Simulation summary

Q: What does HSE give for interstitial O near the interface of amorphous HfO2 on amorphous InGa3Zn2O8 (4.1 Å into the amorphous HfO2 from interface 2, bonded to 2 Hf + 1 O at charge 0, bonded to 5 Hf at charge -2) (remark: one site in one model; a metastable level; not converged with the cell's size; its depth differs with its charge; this method missed its lab check)?
A: The defect level (-1/-2) above EV of a-InGa₃Zn₂O₈ is 1.43 eV, the conduction band minimum of amorphous InGa₃Zn₂O₈ minus the (-1/-2) charge transition level is 1.43 eV, the defect level (-1/-2) above EV of a-HfO₂ is 1.34 eV and the conduction band minimum of amorphous HfO₂ minus the (-1/-2) charge transition level is 4.22 eV.